Calculated properties

Si$_2$V [Fddd], -1.5% biaxial strain in (100), no Poisson relaxation by DFT (r2SCAN) → average nearest-neighbor distance 2.427 angstrom, shortest V nearest-neighbour distance 2.448 angstrom, maximum distance from V to its first-shell neighbors 2.653 angstrom
GeIr$_3$ [I4/mcm], keeping the Ir$_3$Si lattice by DFT (r2SCAN) → average nearest-neighbor distance 2.488 angstrom, mean distance between the germanium site and the 8 closest atoms 2.534 angstrom
Ge$_2$HfPt [P4/nmm], keeping the HfCoGe$_2$ lattice by DFT (r2SCAN) → average nearest-neighbor distance 2.645 angstrom, mean distance between the platinum site and the 4 closest atoms 2.597 angstrom
ordered In$_{0.25}$Al$_{0.75}$P$_{0.5}$Sb$_{0.5}$ [R3m], +1.5% biaxial strain in (0001), no Poisson relaxation by hybrid DFT (HSE06) → average nearest-neighbor distance 2.501 angstrom, shortest Al nearest-neighbour distance 2.368 angstrom, maximum distance from Al to its first-shell neighbors 2.671 angstrom
O$_6$PtSeSr [P312], keeping the SrPtWO$_6$ lattice by DFT (r2SCAN) → average nearest-neighbor distance 1.951 angstrom, mean distance between the selenium site and the 6 closest atoms 1.851 angstrom
epsilon-Co$_3$N, uniaxially strained by +1.5% along [0001], zero transverse strain by DFT (r2SCAN) → average nearest-neighbor distance 1.875 angstrom, shortest Co nearest-neighbour distance 1.875 angstrom, maximum distance from Co to its first-shell neighbors 1.875 angstrom
ZnGdPtGe2 [#119], at the lattice parameters of MgGdPtGe2 by DFT-PBEsol → average nearest-neighbor distance 2.650 angstrom, mean distance between the zinc site and the 8 closest atoms 2.717 angstrom
In$_2$N$_3$Sc [P3m1], +2% biaxial strain in (0001), no Poisson relaxation by DFT (r2SCAN) → average nearest-neighbor distance 2.155 angstrom, shortest In nearest-neighbour distance 2.181 angstrom, maximum distance from In to its first-shell neighbors 2.200 angstrom